First-principles data

* InSc₃Y₂N₆ in Pmm2, neutral scandium interstitial (Scᵢ), 24-atom supercell, referenced to the pure elements: TPSS (remark: doubtful: it includes the strain energy of another functional's geometry) defect formation energy 4.76 eV
* GaAuZr in P3m1, neutral gold antisite on the zirconium site (Au_Zr), 54-atom supercell, referenced to the pure elements: PBEsol defect formation energy 2.42 eV
* Al₂CuHf in P4/mmm, neutral copper antisite on the hafnium site (Cu_Hf), 32-atom supercell, referenced to the pure elements: r2SCAN defect formation energy 2.14 eV
* K₄H₃F in I4/mmm, neutral missing fluorine atom (v_F), 32-atom supercell, referenced to the pure elements: PBEsol+D3(BJ) (remark: doubtful: it includes the strain energy of another functional's geometry) defect formation energy 6.12 eV
* GaPdLa in P6̄m2, neutral missing lanthanum atom (v_La), 36-atom supercell, referenced to the pure elements: r2SCAN+SOC (remark: doubtful: it includes the strain energy of another functional's geometry) defect formation energy 3.94 eV
* CoRe2O8 in P-3, neutral Re vacancy, 33-atom cell, from the pure elements: TM (remark: doubtful: it includes the strain energy of another functional's geometry) defect formation energy 9.76 eV
* PbSe₃ in Pnma, neutral missing lead atom (v_Pb), Pb-rich environment, 32 atoms per supercell: LDA (remark: doubtful: it includes the strain energy of another functional's geometry) defect formation energy 2.07 eV
* Nb₄TaCN₄ in I4mm, neutral missing nitrogen atom (v_N) (site 3 of 4), 50-atom supercell, referenced to the pure elements: PBEsol defect formation energy 1.70 eV
* RuNbK₂O₆ in Fm3̄m, neutral missing potassium atom (v_K), 30-atom supercell, referenced to the pure elements: r2SCAN defect formation energy 3.97 eV
* MgSe₂ in Pnnm, neutral selenium antisite on the magnesium site (Se_Mg), Se-rich environment, 24 atoms per supercell: PBEsol+D3(BJ) (remark: doubtful: it includes the strain energy of another functional's geometry) defect formation energy 1.38 eV
* WV₃ in P4/mmm, neutral vanadium antisite on the tungsten site, W-rich environment, 32 atoms per supercell: optB88-vdW (remark: doubtful: it includes the strain energy of another functional's geometry) defect formation energy 0.13 eV
* Al₄CuPd₃La₂ in P4̄m2, neutral aluminum antisite on the palladium site (Al_Pd) (4-fold site), 30-atom supercell, referenced to the pure elements: r2SCAN defect formation energy 0.84 eV